{"compound": "GaAl3P3As", "space_group": "R3m", "method": "r²SCAN", "transverse elastic wave velocity in the polycrystal [km/s]": 4.030, "Debye temperature ΘD from the average sound velocity [K]": 482.6}
{"compound": "MnCo2Pt9", "space_group": "P4/mmm", "method": "GGA-PBEsol", "transverse elastic wave velocity in the polycrystal [km/s]": 2.375, "Debye temperature ΘD from the average sound velocity [K]": 326.8}
{"compound": "CaSn2Te3", "space_group": "No. 71", "method": "r²SCAN", "transverse elastic wave velocity in the polycrystal [km/s]": 2.158, "Debye temperature ΘD from the average sound velocity [K]": 222.9}
{"compound": "zinc blende CdSe", "method": "r2SCAN+D3(BJ)", "transverse elastic wave velocity in the polycrystal [km/s]": 1.627, "Debye temperature ΘD from the average sound velocity [K]": 179.0, "expt.": "CdSe (P63mc): transverse speed of sound = 1.59 km/s, Debye temperature = 181 K"}